diamond cubic elemental silicon (Fd$\bar{3}$m), substitutional In atom (In$_\text{Si}$), charge 0, spin 1/2, about Cs symmetry, nucleus: Si with 4 Si at 2.34 to 2.36 Å, 6.16 Å from the atom with the most spin by r2SCAN on HSE06 geometries (remark: the cell is far too small for this state; the isotropic part lacks core polarization) => ²⁹Si Fermi contact term -3.89 MHz, axial component b of the ²⁹Si hyperfine tensor (A∥ = a + 2b) -2.64 MHz